{"compound": "orthorhombic MgScPt", "space_group": "No. 63", "system": "under biaxial strain of -3% in the (001) plane", "method": "DFT (PBEsol)", "remark": "without LO-TO splitting", "highest Γ-point phonon frequency [cm^-1]": 364}
{"compound": "rhombohedral BaCdSe2O6", "space_group": "No. 148", "method": "DFT (r2SCAN)", "formation energy [eV atom⁻¹]": -1.56}
{"compound": "CdHg4Se3Te2", "space_group": "Imm2", "system": "+1.6% biaxial strain in the (001) plane, other dimensions held", "method": "DFT (r2SCAN)", "lowest zone-center optical phonon frequency (negative if imaginary) [cm^-1]": 16.49}
{"compound": "tetragonal BaZn2Al2", "space_group": "No. 123", "method": "optPBE-vdW", "average DOS within approximately ±0.2 eV of the Fermi level [states/eV per atom]": 0.420}
{"compound": "rhombohedral Na2MoBr6", "space_group": "No. 148", "method": "rVV10", "volume [Å³/atom]": 28.4}
{"compound": "tetragonal CoMn3Ni4", "space_group": "No. 123", "method": "MEAM (force field)", "remark": "not the ground state", "volume [Å³/atom]": 11.5}
{"compound": "rhombohedral ZnSnBi2", "space_group": "No. 160", "method": "HISS+SOC", "calculated bandgap energy [eV]": 0.00}
{"compound": "trigonal SrCaCdI6", "space_group": "No. 149", "method": "DFT (LDA)", "bulk elastic modulus [GPa]": 15}
{"compound": "cubic ScCuIn", "space_group": "No. 216", "system": "in the ScZnIn lattice", "method": "DFT (r2SCAN)", "electron-phonon coupling constant λ": 0.594, "electronic mean free path ℓ at room temperature [nm]": 3.326}
{"compound": "CsSrAs", "space_group": "P4/nmm", "method": "DFT (PBEsol)", "Debye temperature from elastic constants [K]": 139.2}
{"compound": "Cd4Te3Se", "space_group": "P-43m", "method": "PET-OMat-S (machine-learned potential)", "volume [Å³/atom]": 34.7}
{"compound": "orthorhombic Cd2SnO4", "space_group": "No. 55", "method": "DFT (r2SCAN)", "calculated lowest direct bandgap [eV]": 1.151}
{"compound": "monoclinic Ba2Ca2IBr7", "space_group": "No. 8", "method": "r2SCAN+D3(BJ)", "calculated bandgap energy [eV]": 4.30}
{"compound": "orthorhombic Cu3Ni3Sn2", "space_group": "No. 69", "method": "hybrid DFT (HSE06)", "volume [Å³/atom]": 13.4}
{"compound": "tetragonal MgB2GeN4", "space_group": "No. 121", "method": "evGW@r2SCAN", "calculated bandgap energy [eV]": 4.76}
{"compound": "rhombohedral Cd4SnSSe4", "space_group": "No. 160", "method": "BEEF-vdW", "formation energy [eV atom⁻¹]": -0.50}